Computed values

[ωB97X-D3(BJ)] post-reaction complex of the ligand exchange HfCl4 + Ga(CH3)3 → Hf(CH3)Cl3 + Ga(CH3)2Cl in the gas phase, singlet spin state: interatomic distance R(Hf-Cl) for the bond cleaved during the reaction = 2.55 angstrom, Mayer bond order of the Hf–Cl bond broken in the reaction = 0.60, interatomic distance R(Ga-C) for the bond cleaved during the reaction = 4.32 angstrom, Mayer bond order of the Ga–C bond broken in the reaction = 0.00, separation of the hafnium and carbon atoms between which the reaction forms a bond = 2.17 angstrom, Hf-C MBO (bond formed on reaction) = 1.15